First-principles data

Compound; Case; Theory; Remark; Result
amorphous GaZnO_x (Ga/Zn = 1/2); O atom (neighbours Ga at 1.87 Å (which has 4 O), Zn at 1.99 Å (4 O), Zn at 2.12 Å (4 O), Zn at 2.16 Å (4 O)), no defects, quench #1, broadening = 1 eV, energy calibrated to expt. ZnO peak; r2SCAN with half a core hole; "such values missed their lab check; a learned potential made the glass"; "oxygen K-edge photoabsorption onset (defined by σ reaching 0.25 Mb) 532.58 eV; centre of gravity of the oxygen K-edge X-ray absorption spectrum over 528–548 eV 538.49 eV; O K-edge XAS peak position (1st of 2 peaks) 534.9 eV; O K-edge XAS peak position (peak 2 of 2) 543.6 eV"
InGaZnO4 in a low-density amorphous state at 4.75 g/cm³; "O atom (of a hydroxyl; neighbours Zn at 2.01 Å (which has 4 O), Ga at 2.15 Å (5 O), In at 2.30 Å (5 O); H at 0.993 Å; 0.99 Å from the defect) at interstitial H (charge +1; as a hydroxyl; nearest metals Zn at 2.5 Å, Ga at 2.6 Å, Zn at 2.6 Å, In at 2.6 Å and In at 2.8 Å), broadened by 1 eV, energy scale aligned to the experimental peak of ZnO"; LAK with a full core hole on r2SCAN geometries; "such values missed their lab check; a learned potential made the glass"; "oxygen K-edge photoabsorption onset (defined by σ reaching 0.25 Mb) 533.67 eV; centre of gravity of the oxygen K-edge X-ray absorption spectrum over 528–548 eV 539.29 eV; O K-edge XAS peak position (1st of 2 peaks) 535.1 eV; O K-edge XAS peak position (peak 2 of 2) 537.9 eV"
amorphous InZnO_x (In/Zn = 1/3); "O atom (of a hydroxyl; neighbours Zn at 1.94 Å (which has 4 O), In at 2.06 Å (6 O); H at 0.999 Å; 1.0 Å from the defect) at interstitial H (charge +1; as a hydroxyl; nearest metals Zn at 2.3 Å, Zn at 2.5 Å, In at 2.6 Å, In at 2.9 Å and Zn at 2.9 Å), broadened by 1 eV, energy scale aligned to the experimental peak of ZnO"; LAK with a full core hole on r2SCAN geometries; "such values missed their lab check; a learned potential made the glass; includes a lasting rearrangement of the glass"; "oxygen K-edge photoabsorption onset (defined by σ reaching 0.25 Mb) 533.22 eV; centre of gravity of the oxygen K-edge X-ray absorption spectrum over 528–548 eV 539.61 eV; O K-edge XAS peak position (1st of 2 peaks) 537.1 eV; O K-edge XAS peak position (peak 2 of 2) 539.0 eV"
amorphous Ga-Zn oxide (Ga:Zn = 1:5); O atom (neighbours Zn at 1.91 Å (which has 4 O), Zn at 1.99 Å (4 O), Zn at 2.02 Å (4 O), Zn at 2.49 Å (5 O)), defect-free, quenched sample 7, 1 eV broadening, energy scale calibrated to ZnO's measured peak; r2SCAN with a full core hole; "such values missed their lab check; a learned potential made the glass"; "oxygen K-edge photoabsorption onset (defined by σ reaching 0.25 Mb) 531.44 eV; centre of gravity of the oxygen K-edge X-ray absorption spectrum over 528–548 eV 538.28 eV; O K-edge XAS peak position (1st of 3 peaks) 533.7 eV; O K-edge XAS peak position (peak 2 of 3) 537.6 eV; O K-edge photoabsorption peak location (no. 3 of 3) 539.7 eV"
amorphous In-Ga oxide (In:Ga = 1:2); O atom (neighbours Ga at 1.85 Å (which has 5 O), Ga at 1.85 Å (4 O), Ga at 1.98 Å (5 O)), defect-free, quenched sample 2, 1 eV broadening, energy scale calibrated to ZnO's measured peak; r2SCAN with half a core hole; "such values missed their lab check; a learned potential made the glass"; "oxygen K-edge photoabsorption onset (defined by σ reaching 0.25 Mb) 533.05 eV; centre of gravity of the oxygen K-edge X-ray absorption spectrum over 528–548 eV 539.21 eV; O K-edge XAS peak position (1st of 3 peaks) 537.2 eV; O K-edge XAS peak position (peak 2 of 3) 540.8 eV; O K-edge photoabsorption peak location (no. 3 of 3) 546.8 eV"
amorphous 2:1:1 indium-gallium-zinc oxide; O atom (neighbours Ga at 1.80 Å (which has 4 O), Zn at 2.07 Å (5 O), In at 2.12 Å (5 O)), no defects, quench #6, broadening = 1 eV, energy calibrated to expt. ZnO peak; r2SCAN with half a core hole; "such values missed their lab check; a learned potential made the glass"; "oxygen K-edge photoabsorption onset (defined by σ reaching 0.25 Mb) 531.76 eV; centre of gravity of the oxygen K-edge X-ray absorption spectrum over 528–548 eV 538.55 eV; O K-edge XAS peak position (1st of 2 peaks) 534.6 eV; O K-edge XAS peak position (peak 2 of 2) 538.1 eV"
amorphous 3:2:1 indium-gallium-zinc oxide; O atom (of those within 4 Å) whose 1s level changes most at an O vacancy (charge 0); r2SCAN with half a core hole; "such values missed their lab check; a learned potential made the glass; some sites may ionize in a larger cell; some sites aren't minima in HSE06; some sites include a lasting rearrangement of the glass"; "onset energy E_onset of the O K absorption edge at 0.25 Mb (average of 32 site values, 1 eV broadening, calibrated against the measured ZnO peak) 531.54 eV; minimum O K-edge absorption onset over 32 sites (cross-section threshold 0.25 Mb, 1 eV broadening, calibrated to the measured ZnO peak) 529.92 eV; highest O K-edge XAS onset energy among 32 sites (at a cross section of 0.25 Mb, broadened by 1 eV, aligned to the experimental ZnO peak) 532.82 eV; 1σ width of the distribution of O K-edge absorption onset energies over 32 sites 0.67 eV; mean E_onset at the O K edge (7 sites bonded to 2 In + 1 Ga, threshold 0.25 Mb, broadening 1 eV, calibrated to expt. ZnO peak) 531.56 eV; mean O K-edge absorption onset over the 3 sites bonded to 3 In (cross-section threshold 0.25 Mb, 1 eV broadening, calibrated to the measured ZnO peak) 530.75 eV"
amorphous 5:1:6 indium-gallium-zinc oxide; "O atom (neighbours Ga at 1.86 Å (which has 3 O), Zn at 1.96 Å (4 O), Zn at 2.02 Å (5 O), Zn at 2.03 Å (5 O); 2.9 Å from the defect) at an O vacancy (charge 0; the missing O was bonded to 1 In, 1 Ga and 2 Zn; nearest metals Ga at 1.4 Å, Zn at 1.6 Å, Zn at 1.7 Å, In at 2.7 Å and Zn at 3.3 Å), broadened by 1 eV, energy scale aligned to the experimental peak of ZnO"; LAK with a full core hole on r2SCAN geometries; "such values missed their lab check; a learned potential made the glass"; "oxygen K-edge photoabsorption onset (defined by σ reaching 0.25 Mb) 532.29 eV; centre of gravity of the oxygen K-edge X-ray absorption spectrum over 528–548 eV 538.60 eV; O K-edge XAS peak position (1st of 2 peaks) 536.2 eV; O K-edge XAS peak position (peak 2 of 2) 537.5 eV"
amorphous GaZnO_x (Ga/Zn = 2/1); O atom (neighbours Ga at 1.90 Å (which has 5 O), Zn at 1.99 Å (4 O), Zn at 2.01 Å (4 O), Zn at 2.03 Å (4 O)), no defects, quench #6, broadening = 1 eV, energy calibrated to expt. ZnO peak; r2SCAN with half a core hole; "such values missed their lab check; a learned potential made the glass"; "oxygen K-edge photoabsorption onset (defined by σ reaching 0.25 Mb) 532.47 eV; centre of gravity of the oxygen K-edge X-ray absorption spectrum over 528–548 eV 539.28 eV; O K-edge XAS peak position (1st of 2 peaks) 535.1 eV; O K-edge XAS peak position (peak 2 of 2) 541.9 eV"
amorphous InZnO_x (In/Zn = 2/1); "O atom (of a hydroxyl; neighbours In at 2.22 Å (which has 6 O), In at 2.25 Å (6 O), In at 2.37 Å (6 O); H at 0.983 Å; 0.98 Å from the defect) at interstitial H (charge +1; as a hydroxyl; nearest metals In at 2.7 Å, In at 2.8 Å, Zn at 2.8 Å, In at 2.9 Å and In at 3.1 Å), broadened by 1 eV, energy scale aligned to the experimental peak of ZnO"; LAK with a full core hole on r2SCAN geometries; "such values missed their lab check; a learned potential made the glass"; "oxygen K-edge photoabsorption onset (defined by σ reaching 0.25 Mb) 533.61 eV; centre of gravity of the oxygen K-edge X-ray absorption spectrum over 528–548 eV 539.16 eV; O K-edge XAS peak position (1st of 2 peaks) 535.6 eV; O K-edge XAS peak position (peak 2 of 2) 538.3 eV"
amorphous InGaO_x (In/Ga = 1/5); O atom (neighbours Ga at 1.84 Å (which has 4 O), Ga at 1.89 Å (4 O), In at 2.10 Å (6 O)), no defects, quench #2, broadening = 1 eV, energy calibrated to expt. ZnO peak; LAK with a full core hole on r2SCAN geometries; "such values missed their lab check; a learned potential made the glass"; "oxygen K-edge photoabsorption onset (defined by σ reaching 0.25 Mb) 532.59 eV; centre of gravity of the oxygen K-edge X-ray absorption spectrum over 528–548 eV 538.76 eV; O K-edge XAS peak position (1st of 3 peaks) 534.9 eV; O K-edge XAS peak position (peak 2 of 3) 538.2 eV; O K-edge photoabsorption peak location (no. 3 of 3) 546.0 eV"